Calculated properties

- MoSeTe [P-6m2], neutral Mo-on-Se antisite, 24-atom cell: rev-vdW-DF2 largest spin moment on one atom 1.395 μB
- CaCoAuAl<sub>9</sub> intermetallic [#187], neutral vacancy on the aluminum sublattice (V<sub>Al</sub>) (2-fold site), pure-element reservoirs, 24-atom supercell: DFT (PBEsol) formation energy 0.8 eV
- ordered Ga<sub>0.75</sub>Al<sub>0.25</sub>As<sub>0.5</sub>Sb<sub>0.5</sub> [#156], (11-20) surface, d<sub>slab</sub> = 4.2 Å: DFT (PBE) mean distance to the nearest neighbour 2.485 Å, distance between the film's outermost nuclei 2.914 Å, shortest distance between two atoms 2.429 Å
- orthorhombic iron ditelluride, (010) surface, d<sub>slab</sub> = 15.4 Å: DFT (PBE) (remark: doubtful) density of states within about 0.2 eV of the Fermi level 0.643 states/eV per atom
- IrGe (iridium germanide) [#62], (001) surface, d<sub>slab</sub> = 12.5 Å: DFT (r2SCAN) surface energy 1.6 J/m²
- scandium antimonide (ScSb), (001) slab, ~12 Å thick, outermost Sc replaced by Lu: LDA (VWN) density of states within about 0.2 eV of the Fermi level 0.202 states/eV per atom
- PbSnS<sub>2</sub> (lead tin sulfide) [#166], (10-10) surface, d<sub>slab</sub> = 5.9 Å: DFT (PBEsol) mean distance to the nearest neighbour 2.632 Å, distance between the film's outermost nuclei 5.266 Å, shortest distance between two atoms 2.430 Å
- bismuth antimonide (BiSb) [#13], (001) surface, d<sub>slab</sub> = 12.8 Å: DFT (PBEsol) surface energy 0.3 J/m²